DFT results

Formula & System & Theory & Remark & Thermochemical threshold energy at 0 K [eV] \\
\hline
the gas-phase dissociative ionization e⁻ + SiF3(OCH2CF3) → SiF2(OCH2CF3)⁺ (rearranged) + F + 2 e⁻ & - & ωB97M-V//ωB97X-D3(BJ) & not checked against measurements & 13.46 \\
gas-phase dissociative electron attachment e⁻ + InH(NEt2) → InH⁻ + NEt2 & - & PBE0-D3(BJ)//ωB97X-D3(BJ) & not checked against measurements & 0.66 \\
the gas-phase dissociative electron attachment e⁻ + TaF2Cl2 → TaF2Cl + Cl⁻ & - & PBE0-D3(BJ)//ωB97X-D3(BJ) & not checked against measurements & 0.80 \\
dissociative (e,2e) reaction of gas-phase IrCl2(OH) leading to neutral IrCl(OH) and the Cl⁺ ion & - & CCSD(T)//ωB97X-D3(BJ) & not checked against measurements; a ground state's spin is unsure & 15.60 \\
gas-phase EI fragmentation AsH3 + e⁻ → [AsH2]⁺ + H + 2e⁻ & - & B2GP-PLYP-D3(BJ)//ωB97X-D3(BJ) & this method's mean absolute error is over its lab check's limit & 12.38 \\
the gas-phase ion-pair formation e⁻ + W(CO)5(NH3) → W(CO)5⁻ + NH3⁺ + e⁻ & - & r2SCAN-D4//ωB97X-D3(BJ) & not checked against measurements & 8.99 \\
gas-phase EI fragmentation AsOF + e⁻ → [AsF]⁺ + O + 2e⁻ & - & CCSD(T)//ωB97X-D3(BJ) & not checked against measurements & 14.90 \\
dissociative (e,2e) reaction of gas-phase NbCl4 leading to neutral NbCl3 and the Cl⁺ ion & - & B2GP-PLYP-D3(BJ)//ωB97X-D3(BJ) & not checked against measurements & 17.07 \\
electron-induced dipolar dissociation of gaseous MgHCl into H⁻ and MgCl⁺ & - & ωB97M-V//ωB97X-D3(BJ) & not checked against measurements & 9.90 \\
the gas-phase dissociative electron attachment e⁻ + OH → O⁻ + H & - & B2GP-PLYP-D3(BJ)//ωB97X-D3(BJ) & not checked against measurements & 2.89 \\
gas-phase ion-pair formation e⁻ + triaz → (CH3)2CHNNNC(CH3)2⁺ + H⁻ + e⁻ & parent molecule: the neutral radical of the 1,3-diisopropyltriazenido ligand & PBE0-D3(BJ)//ωB97X-D3(BJ) & not checked against measurements & 8.62 \\
the gas-phase dissociative ionization e⁻ + SnF3 → SnF2 + F⁺ + 2 e⁻ & - & B2GP-PLYP-D3(BJ)//ωB97X-D3(BJ) & not checked against measurements & 19.85 \\